First-principles data

triclinic Cu2HgCl3I (P1, triclinic) by PET-OMAD-S (machine-learned potential) -> cell volume per atom 25.6 Å³ per atom
hcp Ru (P63/mmc, hexagonal), +2% uniaxial strain along [1-100] by GFN1-xTB (tight binding) -> ΔE vs. the undeformed cell 6.448 meV/atom, uniaxial stress (tension positive) 6.510 GPa